Calculated properties

Within scattering in proportion to the density of states in r²SCAN with spin-orbit coupling, Ag₄KCsTe₂Se (space group C2/m, No. 12) (temperature: 300, doping: 20) is found to have a Seebeck coefficient with 10²⁰ electrons per cm³ at 300 K, with scattering in proportion to the density of states of -12 μV/K and a Seebeck coefficient with 10²⁰ holes per cm³ at 300 K, with scattering in proportion to the density of states of 42 μV/K.